With r2SCAN meta-GGA, we obtain for the (11-20) surface of Ga5N2P2As (R3m) (5.4 Å film) (remark: doubtful: it includes the strain energy of another functional's geometry) a γ_surf of 0.62 J m-2.
Calculations on a (100)-oriented surface of hafnium zirconate (Cmmm) (3.4 Å thick) with r2SCAN meta-GGA yield an average distance from each atom to its closest neighbor of 2.046 Å, a slab thickness between the outermost nuclei of 2.572 Å and a shortest interatomic distance d_min of 2.026 Å.